Simulation summary

compound, system, theory, remark, result
amorphous In-Ga-Zn oxide (In:Ga:Zn = 1:3:2), "Ga atom (bonded to 4 O; 3.42 Å from the defect) at an O vacancy (charge 0; the missing O was bonded to 1 In, 1 Ga and 2 Zn; nearest metals Ga at 1.4 Å, Zn at 1.4 Å, In at 2.5 Å, Zn at 2.7 Å and Zn at 3.4 Å)", LAK on r²SCAN geometries, such values missed their lab check; a learned potential made the glass, ⁷¹Ga quadrupole coupling constant (C_Q) 13.9 MHz
amorphous InGaZnO4 with a low mass density of 5.53 g cm⁻³, "O atom (bonded to 3 In and 1 Zn; 2.57 Å from the defect) at an O vacancy holding two H (charge 0; as two H on metals; the missing O was bonded to 4 In; nearest metals In at 2.1 Å, In at 2.3 Å, In at 2.3 Å, In at 2.5 Å and Zn at 3.5 Å)", HSE06 on r²SCAN geometries, such values missed their lab check; a learned potential made the glass; the structure isn't a minimum in HSE06, ¹⁷O quadrupolar coupling constant C_Q 3.35 MHz